With optB86b-vdW+U, we obtain for a 2D slab of VOBr (ε_biax = +1% in plane) (remark: doubtful: the run may have ended in a false, metastable or unconverged electronic or spin state) a vacuum work function of 5.77 eV. With PBE, we obtain for a 2D slab of HgGeTe2 (remark: doubtful) a vacuum work function of 4.95 eV. Calculations on a 2D slab of TaSSe (lattice parameters set to MoSSe values) with optB88-vdW (remark: doubtful) yield a vacuum work function of 5.54 eV. With PBE, we obtain for a sheet of WReS2Se2 (remark: doubtful) a vacuum work function of 4.40 eV. With LDA, we obtain for a 2D slab of Ge3S2Se4 (remark: doubtful) a vacuum work function of 5.80 eV. Calculations on a sheet of Hf4S3Te3Se2 with WC (remark: doubtful) yield a vacuum work function of 5.07 eV. With PBEsol, we obtain for a 2D slab of LaLuTe6 (ε_biax = +0.75% in plane) (remark: doubtful) a vacuum work function of 5.10 eV. With PBE, we obtain for a 2D slab of Pd5ZnBr2 a vacuum work function of 4.97 eV. Calculations on a 2D slab of NiSBr (uniaxially strained by +6% along a shortest lattice vector) with revPBE yield a vacuum work function of 5.45 eV. Calculations on a 2D slab of WSe2 (lattice parameters set to TiSe2 values) with HSE06 (remark: doubtful: this k-mesh is coarse for a metal) yield a vacuum work function of 4.50 eV. Calculations on a 2D slab of ordered NbSe1.5Te0.5 (ε_biax = +2% in plane) with LDA (remark: doubtful) yield a vacuum work function of 5.72 eV. Calculations on a 2D slab of CuI2 with PBE yield a vacuum work function of 5.52 eV. With PBE, we obtain for a 2D slab of IrTaTe4 a vacuum work function of 4.46 eV. With PBE, we obtain for a 2D slab of SnVSe4 a vacuum work function of 5.43 eV. With r2SCAN, we obtain for a 2D slab of VSe2 a vacuum work function of 5.34 eV. Calculations on a 2D slab of TiOCl (ε_biax = +1.2% in plane) with PBE yield a vacuum work function of 5.17 eV. Calculations on a 2D slab of NbHfS4 (lattice parameters set to HfNbSe4 values) with PBEsol yield a vacuum work function of 5.44 eV. With LDA, we obtain for a 2D slab of SnHfSe4 a vacuum work function of 5.99 eV. Calculations on a 2D slab of VNBr (lattice parameters set to NbNBr values) with PBE (remark: doubtful) yield a vacuum work function of 5.02 eV. With HSE06, we obtain for a 2D slab of Co2AsI (lattice parameters set to Fe2AsI values) (remark: doubtful: this k-mesh is coarse for a metal) a vacuum work function of 4.67 eV. Calculations on a 2D slab of SnHfTe4 with PBEsol+SOC yield a vacuum work function of 5.12 eV. Calculations on a 2D slab of InSbTe3 with r2SCAN yield a vacuum work function of 5.28 eV. With HSE06, we obtain for a sheet of VPBr (+2% biaxial strain in its plane) (remark: doubtful: this k-mesh is coarse for a metal) a vacuum work function of 4.35 eV. Calculations on a 2D slab of InAlSeTe2 (lattice parameters set to SbInSeTe2 values) with RPBE (remark: doubtful) yield a vacuum work function of 5.45 eV.